{"compound": "gaseous TaI2", "system": "name: tantalum diiodide", "method": "ωB97M-V//ωB97X-D3(BJ)", "remark": "a ground state's spin is unsure", "Ta 5d share of the orbital emptied by vertical ionization [%]": 97, "root-mean-square radius of the orbital emptied by vertical ionization [Å]": 1.3}
{"compound": "gaseous Ta(NtBu)F2", "system": "name: (tert-butylimido)difluorotantalum", "method": "ωB97M-V//ωB97X-D3(BJ)", "Ta 5d share of the orbital emptied by vertical ionization [%]": 61, "Ta 6s share of the orbital emptied by vertical ionization [%]": 35, "root-mean-square radius of the orbital emptied by vertical ionization [Å]": 1.5}
{"compound": "gaseous Ta(NtBu)H", "system": "name: (tert-butylimido)hydridotantalum", "method": "ωB97M-V//ωB97X-D3(BJ)", "remark": "a ground state's spin is unsure; spin-contaminated; lacks the spin-orbit correction", "Ta 5d share of the orbital emptied by vertical ionization [%]": 50, "Ta 6s share of the orbital emptied by vertical ionization [%]": 40, "share of the orbital emptied by vertical ionization that lies outside the free atoms' occupied shells [%]": 6, "root-mean-square radius of the orbital emptied by vertical ionization [Å]": 1.6}
{"compound": "gaseous TaOI2", "system": "name: diiodooxotantalum", "method": "ωB97M-V//ωB97X-D3(BJ)", "Ta 5d share of the orbital emptied by vertical ionization [%]": 72, "Ta 6s share of the orbital emptied by vertical ionization [%]": 22, "root-mean-square radius of the orbital emptied by vertical ionization [Å]": 1.4}
{"compound": "gaseous TaBr2", "system": "name: tantalum dibromide", "method": "ωB97M-V//ωB97X-D3(BJ)", "remark": "a ground state's spin is unsure", "Ta 5d share of the orbital emptied by vertical ionization [%]": 97, "root-mean-square radius of the orbital emptied by vertical ionization [Å]": 1.3}